Simulation summary

| Formula | Space group | System | Functional | Result |
|---|---|---|---|---|
| Ta | P4_2/mnm, #136 | H in an interstitial position (H_i), a further low-energy defect structure, 4 Ta adjacent to the H atom, which lies 1.87 Å from the closest ideal Ta site | DFT-r2SCAN | vibrational energy ħω of H in the fixed host (lowest of three modes) 146 meV; vibrational energy ħω of H in the fixed host (middle of three modes) 155 meV; vibrational energy ħω of H in the fixed host (highest of three modes) 170 meV |
| WSi2 | I4/mmm | H migration by the interstitial mechanism, at the highest saddle for diffusion within the (001) plane, H next to 2 Si and 1 W | DFT-r2SCAN | vibrational energy ħω of H in the fixed host (lower of two modes across the path) 204 meV; vibrational energy ħω of H in the fixed host (higher of two modes across the path) 232 meV |
| TaSi2 | P6_222, #180 | H_i migration, highest TS for [001] diffusion, H coordination: 2 Si + 1 Ta | DFT-r2SCAN | vibrational energy ħω of H in the fixed host (lower of two modes across the path) 182 meV; vibrational energy ħω of H in the fixed host (higher of two modes across the path) 212 meV |